Q: What does r²SCAN give for Sc3MgH6 (space group R-3m) (remark: the crystal is unstable)?
A: The H2 release energy is 0.05 eV per molecule.

Q: What does r2SCANh give for orthorhombic NaGaH4 (space group Cmcm, No. 63)?
A: The H2 release energy is 0.13 eV per molecule and the mass of H2 liberated in step 1 per unit mass of starting material is 2.08 %.